First-principles data

When ZnO in the P63mc structure containing 5.9×10²⁰ sulfur impurities per cubic centimeter on 1.39% of the oxygen lattice positions (periodic array of neutral dopants, at the undoped r2SCAN lattice, site symmetry 3m) is calculated with r2SCAN (remark: not checked against measurements), the average distance from S to its nearest neighbors is 2.241 Å, the shortest S nearest-neighbor distance is 2.237 Å, the largest first-shell S–neighbor separation is 2.253 Å, the off-centre displacement of sulfur is 0.02 Å and the average nearest-neighbor distance of the replaced atom in the undoped crystal is 1.973 Å.